SrAgAl2Si (space group No. 44) by r²SCAN => bulk modulus B_0 69 GPa
La2Mg6Si3 (space group No. 189) by r²SCAN => bulk modulus B_0 57 GPa
ZrNiC (space group No. 189) by r²SCAN => bulk modulus B_0 236 GPa
SrNi2Sn2O7 (space group No. 139) by r²SCAN+U => bulk modulus B_0 168 GPa